1. ordered Mg₀.₅Cd₀.₅S₀.₂₅Se₀.₅Te₀.₂₅ [Amm2]: GGA-PBEsol bulk modulus B0 47 GPa